crystal  space group  case  theory  result
Li2AuP  P6_3/mmc, no. 194  Mg_Au center, 25% Mg  WC  average DOS within approximately ±0.4 eV of the Fermi level 0.141 states/eV per atom
Ga3AlSbPAs2  Pm  -  optB88-vdW  energy of mixing ΔE_mix (reference states: Ga3AlP2As2 and Ga3AlSb2As2, both in space group Pm) 14.15 meV per atom
4H-SiC  -  (10-10) facet, 5.4 Å film, hydrogen-capped  HSE  E_vac − E_VBM 5.8 eV
SnGeSeTe  Pmn2_1, no. 31  -  DFT-LDA  calculated width of the largest electronic gap close to E_F 0.221 eV; calculated E_gap (HOMO-LUMO) 0.221 eV